At the r2SCAN meta-GGA level, Sc3AgZn8 (space group P3m1, No. 156) shows an imaginary dielectric function ε_2 (interband only) at 3 eV of 12 and an imaginary dielectric function ε_2 (interband only) at 5 eV of 12.

At the r2SCAN meta-GGA level, Ca2Rh2Zn (space group C2/c) shows a plasma energy of 2.77 eV, an rms Fermi velocity ⟨v_F²⟩^(1/2) of 3.55 ×10⁵ m/s, a bulk resistivity × electron mean free path of 24.8 ×10⁻¹⁶ Ω m², an ω_p,min of 2.41 eV, a largest principal value of ω_p of 3.22 eV and a ρ × λ (best axis) of 20.5 ×10⁻¹⁶ Ω m².